Task: estimate the r2SCAN+rVV10 result for the band of the bend of CH bonded to two C and Zr (mixed with the C-C stretch of CH bonded to two C and Zr; the 4th highest in wavenumber of 6 such; 2 modes per cell) at the reacting site after the step O-SiMe3* + ZrCp(NMe2)3 → O-Zr(C5H5)(NMe2)2* + SiMe3(NMe2) (earlier: SiMe3(NMe2) binds at O-H and loses NMe2 as HNMe2) on α-cristobalite SiO2(101) with 4.9 single silanols per nm² (1.6 nm² cell) (remark: such values missed their lab check in r2SCAN+rVV10; the product may have lower forms).
Answer: minimum harmonic wavenumber among the band's modes 1031 cm-1 and position of the band's highest-lying mode in the harmonic approximation 1047 cm-1